{"formula": "Al2B2N3P", "sg": "No. 44", "xc": "PET-OMat-S (machine-learned potential)", "remark": "doubtful: it includes the strain energy of another functional's geometry", "mixing energy relative to AlBN2 and AlBP2 in the Imm2 structure [meV per atom]": 58.14}